DFT results

* free-standing α-Al₂O₃(01-12) slab (corundum, R-3c) with 8 cation layers, top and bottom surfaces each with 1 × (3 O removed, 2 N put in their place) per 24 Å² in-plane cell, indices in the 4.8 × 4.8 × 13.0 Å basis: r2SCAN+rVV10 (remark: not checked against measurements) average bond length of μ4-N in the interior of the film 1.87 Å, mean Bader charge of N bound to 4 cations inside the film -2.37 e